| Compound | Space group | Theory | Remark | Formation enthalpy [eV atom⁻¹] |
|---|---|---|---|---|
| ordered Mg₀.₂₅Zn₀.₇₅SiAs₂ | P1 | DFT (LDA) | doubtful: it includes the strain energy of another functional's geometry | -0.2 |